Formula & Space group & System & Functional & Remark & Directional harmonic mean hole mass ⟨1/m$_{h}$*⟩⁻¹ [m_0] \\
\hline
CaPbSn2O6 & Pmm2 & on the lattice of CaPbZr2O6 & PBEsol & doubtful & 2.153 \\